Computed values

ordered Cd0.25Zn0.75O (space group P3m1), (11-20) face, 6.7 Å film / DFT (PBE) / mean nearest-neighbour (NN) spacing: 1.956 Å / slab thickness d between the centres of the outermost atoms: 5.601 Å / minimum interatomic distance: 1.880 Å
Sn3SSe5, neutral Se vacancy (site 2 of 5) in a sheet, 27-atom cell / PBE+D3(BJ) (remark: doubtful) / E_vac − E_CBM: 4.80 eV